First-principles data

Within PBEsol on HSE06 geometries, hafnium-site lutetium paired with hafnium-site tin (LuHf–SnHf) in m-HfO₂ (charge +1, spin 1, about C1 symmetry, nucleus: Hf with 7 O at 2.01 to 2.34 Å, 3.77 Å from the atom with the most spin) (remark: the isotropic part lacks core polarization) is found to have an isotropic ¹⁷⁷Hf hyperfine coupling a of -8.75 MHz and an axial ¹⁷⁷Hf hyperfine coupling b (A∥ = a + 2b) of 0.75 MHz.